Formula; Symmetry; Case; Functional; Remark; EA [eV]; expt.
InGaAlP3; Imm2, orthorhombic; (010) facet, 4.0 Å thin film; BLYP+D3; -; 3.3; -
Cd2AsPSe6; R3, rhombohedral; ultrathin sheet, 2 layers thick; HSE06@PBE; doubtful; 4.6; -
GaAl2Bi3; Imm2; (010) surface, 20.2 Å film; r2SCAN; -; 4.1; -
In2AlAs2Sb; Imm2, orthorhombic; (100) facet, 4.4 Å thin film; r2SCAN; -; 3.7; -
ordered InSe0.5S0.5; P-3m1, trigonal; ultrathin sheet, 2 layers thick; r2SCAN+D3(BJ); -; 4.6; -
HfOS; P213; (001) surface, 5.6 Å film; PBEsol; -; 3.1; -
chalcopyrite CuGaSe2; I-42d; (110) surface, 4.0 Å film; rev-vdW-DF2; -; 3.8; CuGaSe2 (I-42d): electron affinity 4 eV
BiTeCl; P63mc, hexagonal; ultrathin sheet, 3 layers thick; LDA; doubtful; 6.8; -
TlGaSeTe; R3m, rhombohedral; ultrathin sheet, 2 layers thick; PBEsol+D3; doubtful; 3.9; -
In2AlP2Sb; Imm2, orthorhombic; (010) facet, 8.6 Å thin film; LDA; -; 4.2; -
baddeleyite-type TaNO; -; (001) facet, 10.1 Å thin film; LDA; -; 5.5; -
rock-salt NaCl; Fm-3m; (001) surface, 14.0 Å film; PBEsol; -; 1.7; NaCl (Fm-3m): electron affinity 0.5 eV (single crystal, from Ag vacuum threshold minus Ag contact barrier, internal photoemission threshold)
CrCl3; P3212; sheet, 1 layer; rev-vdW-DF2; -; 5.0; -
PAsO4; Pnma, orthorhombic; ultrathin sheet, 3 layers thick; HSE06@PBE; -; 4.2; -
BaMgSi; P4/nmm, tetragonal; (100) facet, 4.6 Å thin film; WC; -; 1.6; -
rutile MgF2; P42/mnm, tetragonal; (001) facet, 6.0 Å thin film; r2SCAN; -; 1.5; -